Computed values

[ωB97M-V//r2SCAN+rVV10] α-quartz SiO2(0001) with 9.7 F per nm², etch step (*O)2SiF2 + ClF3(g) → (*O)SiF3 + *OClF2 (ClF3 breaking the Si-O back bond), cell area 1.44 nm² (remark: not checked against measurements; other bonds change too): reaction energy from the separated reactants to the product = 0.54 eV
[RPBE//rev-vdW-DF2] reaction Ru(chd)(CO)* → Ru(chd)* + CO* on Ru(10-15), chd: 1,3-cyclohexadiene (remark: this method puts whole depositions too far uphill): reaction energy with each species adsorbed separately = -0.19 eV
[RPBE//rev-vdW-DF2] the reaction Mo(PhEt)* + O* → Mo(cyclo[C(CHCH3)CHCHCHCHCH])* + OH* on Mo(111), PhEt: ethylbenzene (remark: this method puts whole depositions too far uphill): reaction energy with each species adsorbed separately = 0.36 eV